DFT results

| Crystal | Space group | Theory | Specific isochoric heat capacity cv at T = 298 K [kJ/(kg K)] |
|---|---|---|---|
| erniggliite (As2S6SnTl2) | - | r²SCAN+rVV10 | 0.291 |
| Ba2Se4Si | P21/m | r²SCAN+rVV10 | 0.265 |
| F6MnNb | P-1 | r²SCAN+U | 0.654 |
| AsMgO5V | P212121 | r2SCAN | 0.622 |
| AgBO4Si | I-4 | r2SCAN | 0.510 |
| BaCo4InO7 | P1 | r²SCAN+U | 0.438 |
| CaMg2N4W | Pmn21 | r2SCAN | 0.441 |
| MnNa2Te2 | Ibam | r²SCAN+rVV10 | 0.339 |
| AlBiSe5Sr2 | Cmc21 | r²SCAN+rVV10 | 0.266 |
| PrRbSe2 | R-3m | r²SCAN+rVV10 | 0.253 |
| monoclinic manganese metagermanate | - | r²SCAN+U | 0.535 |
| Ca2MgF6 | P42/mnm | r2SCAN | 0.877 |